Computed values

| Formula | Space group | System | Method | Bulk modulus B_0 [GPa] |
|---|---|---|---|---|
| cubic Co2AlSi | Fm-3m, #225 | spins ferromagnetic | rVV10 | 201 |
| orthorhombic Mn4Fe2GaGe | Pmmm, #47 | - | DFT (PBEsol) | 199 |
| tetragonal Cs2NiBrCl5 | I4mm, #107 | - | DFT (PBEsol) | 12 |
| tetragonal Nb2VAu2 | I4/mmm, #139 | - | r2SCAN meta-GGA | 189 |